Computed values

Q: What does vdW-DF3-opt1 give for the (110) surface of intermetallic Sc2Ag2Al (Cmmm, orthorhombic) (4.2 Å slab)?
A: The workfunction is 3.71 eV.